Computed values

## SiH4* → SiH3* + H* on Mo(321) already carrying 10.8 × 10¹⁴ F adatoms/cm², slab cell with a surface area of 1.11 nm²
rev-vdW-DF2 results
remark: the saddle has no imaginary mode on a rigid slab; the layer rearranges into a higher form than its reference, and a lower one may exist
transition-state Si–H bond length for the bond being broken: 2.01 angstrom
net atomic Bader charges summed over the adsorbate in the transition state: -0.52 e
ZPE(TS) − ZPE(reactant state): -0.02 eV

## SiH2I2* → SiHI2* + H* on the Si-terminated CoSi2(111) surface with 3.6 CO/nm² preadsorbed, slab cell with a surface area of 1.12 nm²
rev-vdW-DF2 results
transition-state Si–H bond length for the bond being broken: 1.70 angstrom
imaginary frequency of the transition state (magnitude, rigid slab): 525 cm⁻¹
net atomic Bader charges summed over the adsorbate in the transition state: -0.19 e
ZPE(TS) − ZPE(reactant state): -0.09 eV

## the reaction SiH3Cl* → SiH2Cl* + H* on Si-terminated TaSi2(10-12) precovered with 15.7 F per nm², 1.53 nm² cell
rev-vdW-DF2 results
remark: the layer has a lower arrangement that the search missed; the surface itself rearranges; counts from the reactant's rearranged layer; the top may be too high, as its layer is in a higher form than the reactant's; the search may have missed a lower arrangement of the layer; may include a further rebuilding of the surface; the saddle is mainly another motion than the bond's breaking
transition-state Si–H bond length for the bond being broken: 1.58 angstrom
imaginary frequency of the transition state (magnitude, rigid slab): 53 cm⁻¹
net atomic Bader charges summed over the adsorbate in the transition state: 0.05 e
ZPE(TS) − ZPE(reactant state): -0.01 eV

## Si3H8* dissociation into SiH3SiH2SiH2* and H* on the Si-terminated (112) surface of tetragonal MoSi2 with 5.6 preadsorbed I atoms per nm², slab cell with a surface area of 1.24 nm²
rev-vdW-DF2 results
remark: the barrier may be far too high, as the path may not begin at the reactant's lowest pose; the surface itself rearranges; the layer rearranges into a higher form than its reference, and a lower one may exist; the search may have missed a lower arrangement of the layer
transition-state Si–H bond length for the bond being broken: 2.02 angstrom
imaginary frequency of the transition state (magnitude, rigid slab): 713 cm⁻¹
net atomic Bader charges summed over the adsorbate in the transition state: -0.37 e
ZPE(TS) − ZPE(reactant state): -0.06 eV

## Si2H6* → SiH3SiH2* + H* on Ru/Si-terminated RuSi(110) (CsCl-type) with 7.2 Cl per nm² already adsorbed, slab cell with a surface area of 0.97 nm²
rev-vdW-DF2 results
remark: the surface itself rearranges; the layer rearranges into a higher form than its reference, and a lower one may exist
transition-state Si–H bond length for the bond being broken: 2.63 angstrom
imaginary frequency of the transition state (magnitude, rigid slab): 467 cm⁻¹
net atomic Bader charges summed over the adsorbate in the transition state: 0.40 e
ZPE(TS) − ZPE(reactant state): 0.03 eV

## surface reaction SiH3Cl* → SiH2Cl* + H* over IrSi(011), Si-terminated, axes b < a < c, with a preadsorbed Cl density of 8.9 per nm², slab cell with a surface area of 1.57 nm²
rev-vdW-DF2 results
remark: the saddle has no imaginary mode on a rigid slab; DFT didn't follow the whole path
transition-state Si–H bond length for the bond being broken: 1.55 angstrom
net atomic Bader charges summed over the adsorbate in the transition state: 0.13 e
ZPE(TS) − ZPE(reactant state): -0.01 eV

## the reaction SiH3CH3* → SiH2CH3* + H* on Ni/Si-terminated NiSi(111) precovered with 2.6 PF3 per nm², 1.16 nm² cell
rev-vdW-DF2 results
transition-state Si–H bond length for the bond being broken: 1.98 angstrom
imaginary frequency of the transition state (magnitude, rigid slab): 454 cm⁻¹
net atomic Bader charges summed over the adsorbate in the transition state: -0.15 e
ZPE(TS) − ZPE(reactant state): -0.07 eV

## SiH4* dissociation into SiH3* and H* on Si-terminated NbSi2(10-12) with 16.9 preadsorbed Nb atoms per nm², slab cell with a surface area of 1.53 nm²
rev-vdW-DF2 results
remark: the surface itself rearranges; counts from the reactant's rearranged layer; the layer is metastable
transition-state Si–H bond length for the bond being broken: 1.90 angstrom
imaginary frequency of the transition state (magnitude, rigid slab): 144 cm⁻¹
net atomic Bader charges summed over the adsorbate in the transition state: -1.27 e
ZPE(TS) − ZPE(reactant state): -0.02 eV